Simulation summary

[PBEsol+D3(BJ)] cubic ZnRbCsSe (F4̄3m): V/N = 32 Å^3/atom
[HSE06] orthorhombic ordered Sn₀.₅Si₂Ge₁.₅C (Imm2): formation energy per atom = 0.3 eV/atom